Calculated properties

- A-La2O3, hafnium–hafnium complex (Hf_La–Hf_La), charge +1, spin 1/2, about C1 symmetry, nucleus: La with 7 O at 2.39 to 2.63 Å, 4.01 Å from the atom with the most spin: PBEsol on HSE06 geometries (remark: this charge is never the stable one; the isotropic part lacks core polarization) isotropic ¹³⁹La hyperfine coupling a 20.8 MHz, axial ¹³⁹La hyperfine coupling b (A∥ = a + 2b) 0.45 MHz